Calculated properties

r²SCAN-D4//ωB97X-D3(BJ) gives the gas-phase dissociative ionization e⁻ + iBu → C3H6⁺ + CH3 + 2 e⁻ (parent molecule: isobutyl radical) (remark: not checked against measurements) a thermodynamic threshold (T = 0 K) of 10.25 eV.
PBE0-D3(BJ)//ωB97X-D3(BJ) predicts that the gas-phase ion-pair formation e⁻ + Hf(NMe2)2(OH) → Hf(NMe2)2⁺ + OH⁻ + e⁻ (remark: not checked against measurements) has a thermodynamic threshold (T = 0 K) of 9.47 eV.
ωB97M-V//ωB97X-D3(BJ) gives the gas-phase dissociative ionization e⁻ + V(OiPr)2 → V(OiPr)⁺ + OiPr + 2 e⁻ (remark: not checked against measurements) a thermodynamic threshold (T = 0 K) of 11.09 eV.
CCSD(T)//ωB97X-D3(BJ) gives the gas-phase dissociative ionization e⁻ + SiFI → SiI + F⁺ + 2 e⁻ (remark: not checked against measurements) a thermodynamic threshold (T = 0 K) of 23.44 eV.
B2GP-PLYP-D3(BJ)//ωB97X-D3(BJ) predicts that the Bi⁻ + SiH3 channel in DEA to Bi(SiH3) in the gas phase (remark: not checked against measurements) has a thermodynamic threshold (T = 0 K) of 0.97 eV.
ωB97M-V//ωB97X-D3(BJ) predicts that Br⁻ formation from gaseous SF2Br by electron-induced ion-pair dissociation, leaving SF2⁺ (remark: not checked against measurements) has a thermodynamic threshold (T = 0 K) of 7.19 eV.
B2GP-PLYP-D3(BJ)//ωB97X-D3(BJ) gives the gas-phase dissociative ionization e⁻ + RuCl3(OH) → RuCl3⁺ + OH + 2 e⁻ (remark: not checked against measurements) a thermodynamic threshold (T = 0 K) of 12.06 eV.
ωB97M-V//ωB97X-D3(BJ) predicts that F⁻ formation from gaseous CFCl2Br by electron-induced ion-pair dissociation, leaving CCl2Br⁺ (remark: not checked against measurements) has a thermodynamic threshold (T = 0 K) of 9.09 eV.
B2GP-PLYP-D3(BJ)//ωB97X-D3(BJ) predicts that the SiCl(NH2)2⁺ + NH2 + 2e⁻ channel in electron ionization of gas-phase SiCl(NH2)3 (remark: not checked against measurements) has a thermodynamic threshold (T = 0 K) of 10.84 eV.
B2GP-PLYP-D3(BJ)//ωB97X-D3(BJ) gives dissociative electron attachment to gas-phase YCl2(NCO) yielding YCl(NCO)⁻ + Cl (remark: not checked against measurements) a thermodynamic threshold (T = 0 K) of 3.68 eV.
r²SCAN-D4//ωB97X-D3(BJ) gives the Co⁻ + NO channel in DEA to Co(NO) in the gas phase (remark: not checked against measurements; the double hybrid and the other functionals disagree; a ground state's spin is unsure; lacks the spin-orbit correction) a thermodynamic threshold (T = 0 K) of 0.89 eV.
CCSD(T)//ωB97X-D3(BJ) predicts that the gas-phase dissociative electron attachment e⁻ + MoOCl(NMe2) → MoCl(NMe2) + O⁻ (remark: not checked against measurements; some of this molecule's thresholds have a large triples correction; a ground state's spin is unsure) has a thermodynamic threshold (T = 0 K) of 5.21 eV.